First-principles data

At the r2SCAN+rVV10 level, the (112) face of Tl4SeI2 (space group No. 64) (remark: perhaps lowered by a distortion) shows a γ_surf of 0.17 J m⁻². According to the RPA on the bulk modulus (on r2SCAN's orbitals), Hf3ZnO (space group No. 63) has a random phase approximation (RPA) bulk modulus B of 159 GPa. At the r²SCAN level, BaCrS2 (space group No. 129) (remark: the magnetic order is undecided) shows a net magnetic moment μ of 0.00 μ_B/atom. According to r²SCAN, the (110) face of Ho4PdGa12 (space group No. 229) has a γ_surf of 1.15 J m⁻². At the the RPA on formation and cohesion (on r2SCAN's orbitals) level, Mg3PN (space group No. 221) shows an energy of formation from the elements within the RPA of -0.90 eV/atom and a cohesive energy in the random-phase approximation of 3.34 eV/atom. According to HSE06, Ag2ZrTeO6 (space group No. 148) has a minimum shear modulus of 64.0 GPa and a theoretical lower limit of the thermal conductivity of 1.352 W/m·K. At the HSE06 level, Ag2BeSnTe4 (space group No. 82) shows a theoretical energy band gap of 1.10 eV. At the r²SCAN level, Mo3NiB3 (space group Cmcm) shows an E_f of -0.51 eV/atom. According to r2SCAN+rVV10, InGeSe3 (space group P-31m) has a volume of 25.6 Å³/atom. At the HSE06+D3 level, ErAgTe2 (space group No. 113) shows a volumetric mass density of 8.10 g cm⁻³ and an E_compound − E_competing phases of -26 meV/atom. When it is measured, the density is 7.6 g/cm³ (tetragonal, AgGdTe2 type, single crystal, X-ray). According to r²SCAN, Mn6AlGe (space group P4/mmm) has a saturation magnetization of 0.57 T and a magnitude of the spin polarization at the Fermi level of 45 %. At the r2SCAN+D4 level, the (001) surface of C18S2F10 (space group P-1) shows a γ_surf of 0.08 J m⁻².